Calculated properties

SrPd2ZnGa (space group I-4m2)
functional: DFT (r2SCAN)
resistivity times mean free path along worst axis: 22.9 ×10⁻¹⁶ Ω m²